First-principles data

In₂SiCl₆ (Fm3̄m, #225) was studied in r2SCAN+rVV10, where its bulk modulus B_0 equals 22 GPa.

Co₅V₄MgLi₃Ge₅ (Imm2, #44) was studied in r2SCAN+rVV10, where its bulk modulus B_0 equals 161 GPa.

Hg3ZnAu8O16 (C2) was studied in r2SCAN+rVV10, where its bulk modulus B_0 equals 118 GPa.

Within r2SCAN+rVV10, SnCd₃Hg₃TlSb₃Se₁₂ (R3, #146) is found to have a bulk modulus B_0 of 22 GPa.

pyrochlore indium germanate was studied in DFT (r2SCAN), where its bulk modulus B_0 equals 229 GPa.

Within r2SCAN+rVV10, SnGeS₂ (P2₁/m, #11) is found to have a bulk modulus B_0 of 32 GPa.

Within r2SCAN+rVV10, Bi₂Rb₃As₅ (P4₁, #76) is found to have a bulk modulus B_0 of 15 GPa.

Within DFT (r2SCAN), CuSeS (P213) is found to have a bulk modulus B_0 of 79 GPa.